{"formula": "Cs₂CoClF₅", "sg": "I4mm", "xc": "HSE06", "remark": "doubtful: the cell and its end members may not have kept one structure", "E_mix (ref. Cs₂CoF₆ and Cs₂CoCl₆, both Fm3̄m) [meV per atom]": -32.23}
{"formula": "Cs₂CoCl₅F", "sg": "I4mm", "xc": "LDA+U", "remark": "doubtful: it includes the strain energy of another functional's geometry", "E_mix (ref. Cs₂CoF₆ and Cs₂CoCl₆, both Fm3̄m) [meV per atom]": 32.23}